Crystal; Space group; Case; Method; Remark; Result
perovskite BaTiO3 with 1 Pb for Ba in 8 formula units; -; stress-free, space group R3m, pseudocubic axes a ≤ b ≤ c; DFT-PBEsol; not checked against measurements; "lattice constant a 3.984 Å; lattice constant b 3.984 Å; lattice constant c 3.984 Å; volume per formula unit 63.25 Å³; mean bond angle at the anions that join octahedra 172.0 degrees; largest deviation of a cell angle from 90° 0.2 degrees"
Cu GB diffusion in fcc Ir (along the Σ3(112)[1-10] STGB); -; -; DFT-PBEsol; the same calculation in r2SCAN missed its lab check; "migration barrier of the pair of substitutional Cu and a vacancy on Ir sites (along [1-10]) 1.68 eV; migration barrier of the pair of substitutional Cu and a vacancy on Ir sites (along [11-1]) 1.69 eV; migration barrier of the Cu interstitial or interstitialcy (along [1-10]) 1.30 eV"
fluorinated monoclinic HfO2(-111), with 18.3 F per nm², after adding 6.1 HF per nm²; -; one impact of a neutral 50 eV Ar atom, normally incident, aim offset 0.1 Å from the highest Hf atom, line passing F (1.6 Å above the top) at 1.11 Å and F (1.2 Å above the top) at 1.72 Å, slab 0 K, at peak projectile force; r2SCAN molecular dynamics; "the total energy wasn't well conserved; one trajectory, not a mean"; kinetic energy of the projectile 4.42 eV
NbB2; P6/mmm, hexagonal; Li diffusion by exchange with a vacancy, substituting for Nb, as a complex with a vacant Nb site; optB86b-vdW on r2SCAN geometries; "not checked against measurements; activation energies built on it missed their lab check"; "migration barrier (within the (001) plane) 5.83 eV; upper bound on the migration barrier (in all three dimensions) 8.54 eV; top of the highest hop in which the guest moves (above the lowest guest-vacancy pair) 1.95 eV"